| Crystal | Space group | Case | Theory | Remark | Specific surface energy [J m-2] | experiment |
|---|---|---|---|---|---|---|
| Ge2 Nb1 Ti1(100) | Cmmm, orthorhombic | 7.2 Å thick film | PET-OMAD-S (machine-learned potential) | - | 1.84 | - |
| PtPdZn2 | Cmcm | (001) surface, 4.0 Å film | PBEsol | - | 1.69 | - |
| wurtzite InSb(10-10) | - | 4.1 Å thick film | SevenNet-l3i5 (machine-learned potential) | - | 0.26 | - |
| Nb1 O4 V1(010) | P21/c, monoclinic | 4.7 Å thick film | PBE | doubtful: it includes the strain energy of another functional's geometry | 0.88 | - |
| α-cristobalite GeO2(001) | - | 9.0 Å thick film | PET-MAD-S 1.6 (machine-learned potential) | - | 1.66 | - |
| B2 YCu(110) | - | 12.1 Å thick film | LDA | doubtful: it includes the strain energy of another functional's geometry | 1.28 | - |
| ordered W0.5Mo0.5Sb(11-20) | P-6m2, hexagonal | 5.4 Å thick film | AM05 | doubtful: it includes the strain energy of another functional's geometry | 0.82 | - |
| MnP-type NiGe(010) | - | 5.2 Å thick film | PBE | doubtful: it includes the strain energy of another functional's geometry | 1.54 | - |
| As2 Ba1 Cu2(101) | I4/mmm, tetragonal | 7.9 Å thick film | PET-MAD-S 1.6 (machine-learned potential) | - | 0.68 | - |
| CuInSSe | P3m1 | (11-20) surface, 8.0 Å film | PBEsol | - | 0.31 | - |
| Pd1 Pt1 Si2 Ti2(100) | Pmn21, orthorhombic | 7.6 Å thick film | r2SCAN+rVV10 | doubtful: it includes the strain energy of another functional's geometry | 2.63 | - |
| Ta | Im-3m | (110) surface, 7.0 Å film | MACE-MPA-0 (machine-learned potential) | - | 2.25 | Ta (bcc, Im-3m): mean surface energy = 2.9 J/m² (value for 0 K) |
| Al2 Ru1(110) | Fm-3m, cubic | 8.2 Å thick film | LDA | - | 1.77 | - |
| ordered Ta0.5Nb0.5As0.5P0.5(010) | Imm2, orthorhombic | 6.8 Å thick film | r2SCAN | - | 2.55 | - |
| CuAu-type NiPt(101) | - | 17.4 Å thick film | revPBE | doubtful: it includes the strain energy of another functional's geometry | 1.48 | - |
| B1 NaBr(001) | - | 11.8 Å thick film | PBEsol | - | 0.14 | surface energy = 0.178 J/m² ((001) face, extrapolated to 0 K, cleavage or contact angle) |
| Ir3Rh | C2/m | (010) surface, 5.4 Å film | r2SCAN | doubtful: it includes the strain energy of another functional's geometry | 3.14 | - |
| N3 Ti2 Zr1(001) | Immm, orthorhombic | 18.6 Å thick film | LDA | doubtful: it includes the strain energy of another functional's geometry | 3.17 | - |
| alpha-Ti | P63/mmc | (0001) surface, 6.9 Å film | LDA | - | 2.27 | Ti (P63/mmc): mean surface energy = 1.7 J/m² |
| ordered Ta0.5Nb0.5P(010) | Cm, monoclinic | 6.7 Å thick film | PBE | - | 2.63 | - |
| Br3 Cs1 V1(11-20) | P63/mmc, hexagonal | 7.5 Å thick film | SevenNet-l3i5 (machine-learned potential) | not the ground state | 0.07 | - |
| AgAl | R-3m | (11-20) surface, 5.8 Å film | WC | doubtful: it includes the strain energy of another functional's geometry | 1.11 | - |
| RuCuAl4 | P21/m | (100) surface, 4.1 Å film | PBE | doubtful: it includes the strain energy of another functional's geometry | 1.50 | - |
| In2 O3(100) | C2/m, monoclinic | 19.3 Å thick film | LDA | doubtful: it includes the strain energy of another functional's geometry | 0.84 | - |